The Ti–Li complex (Ti_Hf–Liᵢ) in baddeleyite-type HfO₂ (energetically preferred configuration in each charge state) was studied in DFT (r2SCAN) (remark: the supercell may bias an open shell's anisotropy; not checked against measurements), where its lowest eigenvalue of the elastic dipole tensor in charge state 0 (positive for lattice expansion) equals -4.3 eV, its second-largest principal component of the elastic dipole tensor for charge state 0 (positive if the defect expands the lattice) equals -1.9 eV and its P1 in the 0 charge state (elastic dipole principal values ordered P1 ≥ P2 ≥ P3, positive for dilatation of the crystal) equals 3.8 eV.

The B–Cl complex (B_Si–Cl_C) in 4H-SiC (space group P6₃mc, no. 186) (energetically preferred configuration in each charge state) was studied in DD-r2SCAN (remark: not checked against measurements), where its lowest principal elastic dipole moment at charge +2 and EF = Ev (positive sign: defect expands the lattice) equals -3.2 eV, its elastic dipole tensor, middle principal component, q = +2, EF at VBM, positive if the defect expands the lattice equals 5.8 eV and its largest principal value of the elastic dipole tensor in charge state +2 with the Fermi level at the VBM (positive for lattice expansion) equals 13.1 eV.